First-principles data

ωB97M-V/C-PCM//B3LYP-D4 gives the reaction of the OH⁻ anion with WO2(OH)–OWO2OH (model compound for WO3) that cleaves the W–O linkage in water (3 more waters included explicitly, 1 mol dm⁻³ etchant, proceeds by hydrolysis) (remark: this method missed its lab check; the vibrations don't confirm a saddle; the metal has fewer neighbors than in many solids, so may react far more easily than its film; the metal may hold too few waters; ωB97M-V's barriers on metals are below measured ones; forms with a further bridge, which can be much lower, were left out) a ΔG‡(25 °C, largest rise from reactants or any earlier minimum) of 31.9 kJ mol⁻¹ and a log10 of the Eyring rate constant per bond (s⁻¹) at 25 °C and 1 M etchant of 7.2. r2SCAN-D4/SMD//B3LYP-D4 predicts that the aqueous cleavage of the Ga-O bond of Ga(OH)2(H2O)-OIn(OH)2(H2O) (a cluster model of an oxide of In, Ga, Zn or Sn, such as IGZO or ITO) by F⁻ (3 added explicit waters, c(etchant) = 1 mol/L, via initial addition of the new group to the metal) (remark: this method missed its lab check; the metal has fewer neighbors than in many solids, so may react far more easily than its film; the metal may hold too few waters; ωB97M-V's barriers on metals are below measured ones; forms with a further bridge, which can be much lower, were left out) has a ΔG‡(25 °C, largest rise from reactants or any earlier minimum) of 27.4 kJ mol⁻¹ and a log10 of the Eyring rate constant per bond (s⁻¹) at 25 °C and 1 M etchant of 8.0. ωB97M-V/SMD//B3LYP-D4 predicts that the aqueous cleavage of the Si-H bond of Si(SiH3)2(OH)-H (a cluster model of silicon) by acid hydrolysis with H3O⁺ (3 further explicit waters, etchant at 1 mol/L, direct path with no adduct) (remark: this method missed its lab check; probably too high, as the hydronium must stay beside the bond) has a ΔG‡(25 °C, largest rise from reactants or any earlier minimum) of 115.4 kJ mol⁻¹, a log10 of the Eyring rate constant per bond (s⁻¹) at 25 °C and 1 M etchant of -7.4 and a log10 k_Eyring (second order, per bond, k in L mol⁻¹ s⁻¹, dilute limit, 25 °C) of -7.4. ωB97M-V/C-PCM//B3LYP-D4 gives Si–Si scission by aqueous NH4⁺/HF2⁻ in SiH2F-SiH3 (Si cluster model) (3 additional explicit water molecules, 1 M preassociated etchant, associative pathway) (remark: this method missed its lab check) a ΔG‡(25 °C, largest rise from reactants or any earlier minimum) of 76.3 kJ mol⁻¹ and a common logarithm of the transition-state theory (TST) rate per bond per second with 1 molar pre-associated etchant at 25 °C of -0.6. ωB97M-V/C-PCM//B3LYP-D4 gives the reaction in which OH⁻ cleaves the Hf–N bond of HfF3-NH2, a model fragment of an oxidised hafnium nitride surface, in an aqueous medium (3 more waters included explicitly, 1 mol dm⁻³ etchant, proceeds by hydrolysis) (remark: this method missed its lab check; the metal has fewer neighbors than in many solids, so may react far more easily than its film; the metal may hold too few waters; ωB97M-V's barriers on metals are below measured ones) a ΔG‡(25 °C, largest rise from reactants or any earlier minimum) of 52.3 kJ mol⁻¹ and a log10 of the Eyring rate constant per bond (s⁻¹) at 25 °C and 1 M etchant of 3.6. ωB97M-V/C-PCM//B3LYP-D4 predicts that the Si-Si bond-cleavage reaction of SiH(NH2)2-SiH3 with HF in aqueous medium (Si-rich silicon nitride cluster model) (associative attack at 1 molar etchant, with 3 more water molecules included explicitly) (remark: this method missed its lab check; probably overstates the barrier, as another protonated group would leave first) has a ΔG‡(25 °C, largest rise from reactants or any earlier minimum) of 55.9 kJ mol⁻¹ and a log10 of the Eyring rate constant per bond (s⁻¹) at 25 °C and 1 M etchant of 3.0. ωB97M-V/SMD//B3LYP-D4 predicts that the aqueous etch step in which HF breaks the Si-N bond of Si(OH)2-NH in silicon nitride modeled as the ring cluster Si(OH)2NH(SiH2NH) (3 extra explicit H2O, [etchant] = 1 M, direct route, no adduct) (remark: this method missed its lab check; ωB97M-V's Si-N barriers are far below those from measured etch rates) has a ΔG‡(25 °C, largest rise from reactants or any earlier minimum) of 20.8 kJ mol⁻¹ and a log10 of the Eyring rate constant per bond (s⁻¹) at 25 °C and 1 M etchant of 9.2. ωB97M-V/SMD//B3LYP-D4 predicts that Si nitride Si-N bond cleavage by OH⁻ (Si(NH2)3-NH2 cluster, aqueous phase) (associative attack at 1 molar etchant, with 4 more water molecules included explicitly) (remark: this method missed its lab check; ωB97M-V's Si-N barriers are far below those from measured etch rates) has a ΔG‡(25 °C, largest rise from reactants or any earlier minimum) of 60.9 kJ mol⁻¹, a log10 of the Eyring rate constant per bond (s⁻¹) at 25 °C and 1 M etchant of 2.1 and a log10 k_Eyring (second order, per bond, k in L mol⁻¹ s⁻¹, dilute limit, 25 °C) of 2.1. r2SCAN-D4/SMD//B3LYP-D4 predicts that In–N bond oxidation in InCl2(H2O)-NH2 (InN cluster model) by aqueous Br2 (1 M etchant, +3 explicit H2O, multi-step oxidation) (remark: this method missed its lab check; rough, as its top isn't a saddle; the metal has fewer neighbors than in many solids, so may react far more easily than its film; the metal may hold too few waters; ωB97M-V's barriers on metals are below measured ones) has a ΔG‡(25 °C, largest rise from reactants or any earlier minimum) of 68.0 kJ mol⁻¹ and a log10 of the Eyring rate constant per bond (s⁻¹) at 25 °C and 1 M etchant of 0.9. PBE0-D3(BJ)/SMD//B3LYP-D4 predicts that the hydrolysis of the Si-H bond of SiH(GeH3)2-H (a cluster model of SiGe) by water assisted by H3PO4 in aqueous solution (3 extra explicit H2O, [etchant] = 1 M, direct route, no adduct) (remark: this method missed its lab check) has a ΔG‡(25 °C, largest rise from reactants or any earlier minimum) of 127.2 kJ mol⁻¹ and a log10 of the Eyring rate constant per bond (s⁻¹) at 25 °C and 1 M etchant of -9.5. r2SCAN-D4/SMD//B3LYP-D4 predicts that the aqueous reaction of water with the SiO2 model cluster Si(OSiH3)F2-OSiH3 that breaks the Si–O bond (etchant at 1 mol/L, no additional explicit waters, direct adduct-free path) (remark: this method missed its lab check) has a ΔG‡(25 °C, largest rise from reactants or any earlier minimum) of 117.3 kJ mol⁻¹ and a log10 of the pseudo-first-order Eyring rate constant per bond in s⁻¹ at 25 °C in pure water of -7.8. DLPNO-CCSD(T)/CBS//B3LYP-D4 plus ωB97M-V/SMD solvation predicts that the rupture of the Si–Cl bond of the post-halogen-etch silicon model cluster Si(SiH3)3–Cl by NH3(aq) (associative attack at 1 molar etchant, with 3 more water molecules included explicitly) (remark: this method missed its lab check; rough, as its top isn't a saddle) has a ΔG‡(25 °C, largest rise from reactants or any earlier minimum) of 48.8 kJ mol⁻¹ and a log10 of the Eyring rate constant per bond (s⁻¹) at 25 °C and 1 M etchant of 4.3. DLPNO-CCSD(T)/CBS//B3LYP-D4 plus ωB97M-V/SMD solvation gives the aqueous cleavage of the Si-O bond of Si(CH3)(OH)2-OSiH3 (a cluster model of a low-k organosilicate) by H3PO4 (no further explicit waters, etchant at 1 mol/L, direct path with no adduct) (remark: this method missed its lab check) a ΔG‡(25 °C, largest rise from reactants or any earlier minimum) of 104.1 kJ mol⁻¹ and a log10 of the Eyring rate constant per bond (s⁻¹) at 25 °C and 1 M etchant of -5.4. ωB97M-V/SMD//B3LYP-D4 gives the aqueous reaction of water with the MoO3 model cluster MoO2(OH)-OMoO2OH that breaks the Mo–O bond (extra explicit H2O: 2, medium: pure water, reaction: hydrolysis) (remark: this method missed its lab check; the metal has fewer neighbors than in many solids, so may react far more easily than its film; the metal may hold too few waters; ωB97M-V's barriers on metals are below measured ones; forms with a further bridge, which can be much lower, were left out) a ΔG‡(25 °C, largest rise from reactants or any earlier minimum) of 37.9 kJ mol⁻¹ and a log10 of the pseudo-first-order Eyring rate constant per bond in s⁻¹ at 25 °C in pure water of 6.1. LC-ωPBE-D3(BJ)/SMD//B3LYP-D4 predicts that the breaking of the Hf-O bond in a cluster model of HfO2, Hf(OH)3-OHf(OH)3, on reaction with HF in the aqueous phase (6 added explicit waters, c(etchant) = 1 mol/L, via initial addition of the new group to the metal) (remark: this method missed its lab check; the metal has fewer neighbors than in many solids, so may react far more easily than its film; the metal may hold too few waters; ωB97M-V's barriers on metals are below measured ones; forms with a further bridge, which can be much lower, were left out) has a ΔG‡(25 °C, largest rise from reactants or any earlier minimum) of 55.3 kJ mol⁻¹ and a log10 of the Eyring rate constant per bond (s⁻¹) at 25 °C and 1 M etchant of 3.1. ωB97M-V/SMD//B3LYP-D4 gives the aqueous cleavage of the Si-O bond of Si(OSiH3)(CH3)2-OSiH3 (a cluster model of a low-k organosilicate) by two HF (3 further explicit waters, etchant at 1 mol/L, its parts already together, an alternative to the lowest path found, associative path) (remark: this method missed its lab check) a ΔG‡(25 °C, largest rise from reactants or any earlier minimum) of 78.2 kJ mol⁻¹. PBE0-D3(BJ)/SMD//B3LYP-D4 predicts that the aqueous cleavage of the Si-H bond of Si(OH)3-H by OH⁻ with N(CH3)4⁺ (3 further explicit waters, etchant at 1 mol/L, its parts already together, an alternative to the lowest path found, associative path) (remark: this method missed its lab check) has a ΔG‡(25 °C, largest rise from reactants or any earlier minimum) of 58.3 kJ mol⁻¹. ωB97M-V/SMD//B3LYP-D4 gives the oxidation of the Si–Si bond in the silicon cluster model Si(OH)3–SiH2F by aqueous peracetic acid (1 M etchant, +3 explicit H2O, multi-step oxidation) (remark: this method missed its lab check; a lower path may exist) a ΔG‡(25 °C, largest rise from reactants or any earlier minimum) of 58.8 kJ mol⁻¹, a log10 of the Eyring rate constant per bond (s⁻¹) at 25 °C and 1 M etchant of 2.5 and a log10 k_Eyring (second order, per bond, k in L mol⁻¹ s⁻¹, dilute limit, 25 °C) of 2.5. ωB97M-V/SMD//B3LYP-D4 gives the breaking of the Ta-O bond in a cluster model of Ta2O5, TaO(OH)2-OTaO(OH)2, on reaction with NH3 in the aqueous phase (+3 explicit H₂O, c(etchant) = 1 mol/L, metal first coordinates the entering group, alternative to the most favorable path found) (remark: this method missed its lab check; the metal has fewer neighbors than in many solids, so may react far more easily than its film; the metal may hold too few waters; ωB97M-V's barriers on metals are below measured ones; forms with a further bridge, which can be much lower, were left out) a ΔG‡(25 °C, largest rise from reactants or any earlier minimum) of 75.0 kJ mol⁻¹. PBE0-D3(BJ)/SMD//B3LYP-D4 gives the reaction of the OH⁻ anion with SiF3–NHSi(CH3)3 (model compound for SiCN) that cleaves the Si–N linkage in water (associative attack at 1 molar etchant, with 3 more water molecules included explicitly) (remark: this method missed its lab check; another path, with a much lower barrier, may be taken instead; ωB97M-V's Si-N barriers are far below those from measured etch rates) a ΔG‡(25 °C, largest rise from reactants or any earlier minimum) of 42.2 kJ mol⁻¹ and a log10 of the Eyring rate constant per bond (s⁻¹) at 25 °C and 1 M etchant of 5.4. r2SCAN-D4/SMD//B3LYP-D4 gives the breaking of the Si-O bond of SiF3-OH with H3PO4 as the aqueous etchant (associative attack at 1 molar etchant, with 3 more water molecules included explicitly) (remark: this method missed its lab check; rough, as its top isn't a saddle) a ΔG‡(25 °C, largest rise from reactants or any earlier minimum) of 36.6 kJ mol⁻¹ and a log10 of the Eyring rate constant per bond (s⁻¹) at 25 °C and 1 M etchant of 6.4. PBE0-D3(BJ)/SMD//B3LYP-D4 predicts that the aqueous cleavage of the Si-Si bond of Si(OH)3-SiH(SiH3)2 (a cluster model of silicon) by water (3 further explicit waters, in pure water, associative path) (remark: this method missed its lab check) has a ΔG‡(25 °C, largest rise from reactants or any earlier minimum) of 79.7 kJ mol⁻¹ and a log10 of the pseudo-first-order Eyring rate constant per bond in s⁻¹ at 25 °C in pure water of -1.2. ωB97M-V/C-PCM//B3LYP-D4 predicts that aqueous-phase H3PO4-mediated hydrolysis of the Si–N linkage in hydrogen-rich nitride or polysilazane modeled as the SiH(NH2)2-NHSiH3 cluster (associative attack at 1 molar etchant, with 3 more water molecules included explicitly) (remark: this method missed its lab check; probably overstates the barrier, as another protonated group would leave first; another of the molecules may react from a side branch more easily; ωB97M-V's Si-N barriers are far below those from measured etch rates) has a ΔG‡(25 °C, largest rise from reactants or any earlier minimum) of 64.7 kJ mol⁻¹ and a log10 of the Eyring rate constant per bond (s⁻¹) at 25 °C and 1 M etchant of 1.5. ωB97M-V/C-PCM//B3LYP-D4 predicts that the Ge–Ge bond-breaking reaction between water and Ge(OH)3-GeH3 (a cluster representing germanium) under aqueous conditions with NH3 as the assisting species (associative attack at 1 molar etchant, with 3 more water molecules included explicitly) (remark: this method missed its lab check; ωB97M-V's barriers for Ge and SiGe are far above those from measured etch rates) has a ΔG‡(25 °C, largest rise from reactants or any earlier minimum) of 102.8 kJ mol⁻¹ and a log10 of the Eyring rate constant per bond (s⁻¹) at 25 °C and 1 M etchant of -5.2.